Calculated properties

| formula | symmetry | case | theory | softest optical mode frequency at q = 0 (negative if unstable) [cm^-1] |
|---|---|---|---|---|
| half-Heusler CuMgSb | - | +3% biaxial strain parallel to (001) | LDA | 157.8 |
| CdLi2Mg | F-43m | - | PET-OMAD-S (machine-learned potential) | 162.0 |
| CdHgSTe | P3m1 | +1% biaxial strain parallel to (11-20) | r²SCAN | 26.04 |
| LaPd6As | P4/mmm | - | MACE-MPA-0 (machine-learned potential) | -78.57 |
| CHg2LaOs2 | P4/mmm | - | HSE06 | 50.07 |
| Br3HSi | P6_3 | at 2 GPa | r2SCAN+D3(BJ) | 49.44 |
| CoFe3Ta4 | I4/mmm | - | MACE-MPA-0 (machine-learned potential) | 54.96 |
| BaBiCdH | P4/nmm | - | PBEsol | 30.68 |
| HgLi2S3SeSi | Cm | - | MACE-MPA-0 (machine-learned potential) | 43.44 |
| GeInMg2Sr | I4mm | - | PET-OMat-S (machine-learned potential) | 77.85 |
| CuLa2Pd2 | C2/m | - | PBEsol | 40.17 |
| Fe2NiSn | P4/mmm | - | MACE-MPA-0 (machine-learned potential) | 100.6 |